amorphous Ga-Zn-O with Ga:Zn = 1:5, O atom (bonded to 4 Zn; 2.88 Å from the defect) at an O vacancy with one H 2.4 Å away (charge -1; as H on metal; the missing O was bonded to 4 Zn; the metals nearest to the vacant site are Zn at 1.6 Å, Zn at 1.6 Å, Zn at 1.8 Å, Zn at 2.3 Å and Zn at 3.2 Å) | LAK on r²SCAN geometries (remark: such values missed their lab check; a learned potential made the glass; the structure isn't a minimum in HSE06; it may ionize in a larger cell; metals trap two of the electrons, and in HSE06 such forms are almost never as stable as charge +1) | quadrupole coupling C_Q of ¹⁷O -1.99 MHz